DFT results

When RbKAu2SeS in Amm2 is calculated with PBEsol+SOC, the conduction-band effective mass is 0.43 m0.
We ran r²SCAN on monoclinic InGa3AsSb3 in Cm (1.5 GPa) and found that its D(E) averaged from about 0.2 eV below to about 0.2 eV above EF is 0.363 states/eV per atom.
When orthorhombic Cd3S2Se in Immm (0.5 GPa) is calculated with PBEsol, the softest optical mode frequency at q = 0 (negative if unstable) is 55.07 cm-1.
We ran PET-MAD-S 1.6 (machine-learned potential) on LaLuPt2 in Amm2 and found that its Voigt–Reuss–Hill shear modulus is 27.55 GPa, its aggregate Young's modulus Y (VRH) is 75.15 GPa, its Poisson's ratio from the Hill-averaged bulk and shear moduli is 0.364, its polycrystalline longitudinal sound velocity is 3.170 km s⁻¹, its polycrystalline shear wave velocity is 1.466 km s⁻¹ and its Debye temperature from elastic constants is 173.4 K.
We ran HSE06 on cubic YMgLa2 in Fm-3m and found that its stiffness matrix element C44 is 35.05 GPa and its Poisson's ratio from the Hill-averaged bulk and shear moduli is 0.309.
When tetragonal V2Cr3 in I4/mmm ((110)-plane biaxial strain: +1%, cell clamped out of plane) is calculated with MS0, the D(E) averaged from about 0.2 eV below to about 0.2 eV above EF is 0.679 states/eV per atom, the E_strained − E_unstrained is 4.077 meV/atom and the average in-plane stress (tensile positive) is 5.111 GPa.
We ran PBEsol on rhombohedral ordered CaSe0.5S0.5 in R-3m and found that its ε∞ (isotropic average) is 5.543, its mean long-wavelength refractive index is 2.354 and its birefringence (ne − no) is -0.004.
We ran PBEsol on MgAg2SnS4 in I-4 and found that its directionally averaged hole effective mass (harmonic mean) is 0.368 m0, its Voigt–Reuss–Hill shear modulus is 15.36 GPa, its aggregate Young's modulus Y (VRH) is 42.50 GPa, its stiffness matrix element C11 is 72.40 GPa and its stiffness matrix element C12 is 55.44 GPa.
We ran optB88-vdW on tetragonal NaLaVO4 in P4/nmm (-2.25% axial strain in the [001] direction) (remark: not the ground state) and found that its D(E) averaged from about 0.4 eV below to about 0.4 eV above EF is 0.416 states/eV per atom, its spin polarisation in the vicinity of the Fermi level is 68.38 % and its maximum spin magnetic moment on a single atom is 0.787 μ_B.
We ran PBEsol on tetragonal CaIrSn in P4/nmm (4.5 GPa) and found that its calculated Eg is 0.00 eV.
We ran r²SCAN on tetragonal HfZrHgIn in I4/mmm (15 GPa) and found that its cell parameter a is 4.266 Å, its c-axis length is 16.74 Å, its volumetric mass density is 12.76 g cm⁻³, its ⟨dNN⟩ is 2.977 Å and its mean distance d_avg of the 12 nearest atoms from the Hg site is 2.988 Å.
When orthorhombic TaW2MoSi8 in Pmmm is calculated with PET-OMat-S (machine-learned potential) (remark: without LO-TO splitting), the highest Γ-point phonon frequency is 432 cm-1.
When WCoAl5 in P4/mmm is calculated with optB86b-vdW, the D(E) averaged from about 0.2 eV below to about 0.2 eV above EF is 0.622 states/eV per atom.
When MnP-type IrSi is calculated with r²SCAN, the D(E) averaged from about 0.4 eV below to about 0.4 eV above EF is 0.381 states/eV per atom.
When trigonal Zn2Hg2SSe3 in P3m1 is calculated with PBEsol (remark: without LO-TO splitting), the highest Γ-point phonon frequency is 304 cm-1.
When hexagonal ZrCuSi in P-6m2 is calculated with r²SCAN, the volumetric mass density is 6.348 g cm⁻³, the ⟨dNN⟩ is 2.466 Å, the cell parameter a is 3.903 Å and the mean distance d_avg of the 3 nearest atoms from the Si site is 2.254 Å.